With TASK, we obtain for the (100) surface of BaIr2Sn2 [P4/nmm] (9.1 Å film) a density of states within about 0.2 eV of the Fermi energy of 0.509 states/eV per atom.